First-principles data

r2SCAN predicts that Nb4Co3Ir in I4/mmm (-4.5% uniaxial strain along [110]) has a mean strain normal to the load axis of 2.097 %. PBEsol gives Ni2CuAl3 in P-3m1 a frequency of the lowest Γ-point optical mode (negative values denote imaginary frequencies) of 121.3 1/cm. r²SCAN+rVV10 predicts that MoNi5 in Cmmm, No. 65 has a mean atomic volume of 11.1 Å³ per atom. rVV10 predicts that SiSe in Cmc21, No. 36 has a mean atomic volume of 24.8 Å³ per atom.